Calculated properties

Formula & Symmetry & System & Theory & Remark & Substitution energy [eV] \\
\hline
rhombohedral Nb$_{2}$V$_{3}$Al & R$\bar{3}$m & Hf dopant on a vanadium site (Hf$_{\mathrm{V}}$), substituted fraction x = 1/12 & HSE06 & - & 1.0 \\
tetragonal dicobalt boride & I4/mcm & Ta dopant on a Co site (TaCo), substituted fraction x = 1/16 & PBEsol & - & -0.2 \\
monoclinic K$_{2}$CaSnO$_{4}$ & P2/m & Cl dopant on an O site (ClO) (next to 1 Ca and 2 Sn), substituted fraction x = 1/16 & PBEsol & - & 2.5 \\
rhombohedral HgGa$_{4}$Sb$_{4}$Te & R3m & As dopant on a Sb site (AsSb) (site 3 of 4), substituted fraction x = 1/16 & optPBE-vdW & doubtful: it includes the strain energy of another functional's geometry & -0.1 \\
La2RuN3 & Immm & S substituting for N (next to 2 Ru), 1 in 15 & MACE-MPA-0 (machine-learned potential) & - & 0.4 \\
MoSi2-type Ti$_{2}$Pd & - & Na dopant on a Ti site (NaTi), substituted fraction x = 1/18 & PBEsol & doubtful & 2.8 \\
NbIr4Al5 & P4/mmm & Sn substituting for Al (site 3 of 3), 1 in 20 & PBEsol & - & 2.8 \\
CdZnGeO4 & Imma & Sb substituting for Zn, 1 in 4 & LDA & doubtful: it includes the strain energy of another functional's geometry & 2.9 \\
cubic MnFe$_{2}$Si & Fm$\bar{3}$m & Mg dopant on a Si site (MgSi), substituted fraction x = 1/8 & r2SCAN & doubtful & 2.5 \\
orthorhombic Ca$_{2}$Zn$_{3}$Ga$_{4}$Si & C222 & Al dopant on a Ga site (AlGa) (site 3 of 3), substituted fraction x = 1/12 & r2SCAN & - & 0.3 \\
triclinic Ir$_{3}$Zn$_{7}$ & P$\bar{1}$ & Ni dopant on a Zn site (NiZn) (site 4 of 4), substituted fraction x = 1/21 & PBEsol & - & 0.0 \\
trigonal ordered PtS$_{0.6}$SeTe$_{0.4}$ & P3m1 & As dopant on a S site (AsS) (site 3 of 3), substituted fraction x = 1/9 & SevenNet-l3i5 (machine-learned potential) & doubtful: it includes the strain energy of another functional's geometry & -0.1 \\
PtCu3 & Pm-3m & Co substituting for Pt, 1 in 8 & HSE06 & doubtful: it includes the strain energy of another functional's geometry & 0.6 \\
rhombohedral Sc$_{8}$As$_{3}$SeS$_{4}$ & R$\bar{3}$m & I dopant on a S site (IS) (site 1 of 2), substituted fraction x = 1/8 & r2SCAN+SOC & - & 3.6 \\
La3Se4 & I-43d & Zr substituting for La, 1 in 12 & LDA & - & 2.2 \\
Sc5Ga3 & C2/m & Al substituting for Ga (site 2 of 2), 1 in 12 & PBEsol & - & 0.7 \\